Calculated properties

When SrZr4C4O (P4/nmm) is calculated with DFT (r2SCAN), the shear elastic modulus is 119 GPa and the Young's modulus (Y) is 285 GPa. When BiTeI (P3m1, #156) is calculated with r2SCAN+D4, the shear elastic modulus is 11 GPa and the Young's modulus (Y) is 27 GPa. When Th3MnSi5 (P6/mmm, #191) is calculated with DFT (r2SCAN), the shear elastic modulus is 71 GPa and the Young's modulus (Y) is 176 GPa. We ran r2SCAN+U on ilmenite-type CuVO3 (R-3, #148) and found that its shear elastic modulus is 37 GPa and its Young's modulus (Y) is 104 GPa. When Hg5Se4S (R3m, #160) is calculated with r2SCAN+rVV10, the shear elastic modulus is 12 GPa and the Young's modulus (Y) is 35 GPa. We ran r2SCAN+rVV10 on CsMgSiTe3 (Pbcn, #60) and found that its shear elastic modulus is 10 GPa and its Young's modulus (Y) is 25 GPa. When NaCaSbO4 (P2_1/c, #14) is calculated with DFT (r2SCAN), the shear elastic modulus is 43 GPa and the Young's modulus (Y) is 108 GPa. We ran DFT (r2SCAN) on BaPa2O6 (C2/m, #12) and found that its shear elastic modulus is 62 GPa and its Young's modulus (Y) is 163 GPa.